Calculated properties

With r2SCAN+rVV10, we obtain for a surface O atom (bonded to H and 2 Ti; 1.3 Å below the adsorbate-free surface's top heavy atom) beside intact adsorbed SiCl4 on hydroxylated anatase TiO2(001), with 4.7 terminal OH per nm² (coverage 0.78 per nm²) (remark: the real surface's full reconstruction is left out) a bond length O-H of 0.97 Å, a shortest bond length O-Ti of 1.90 Å and a longest bond length O-Ti of 2.15 Å.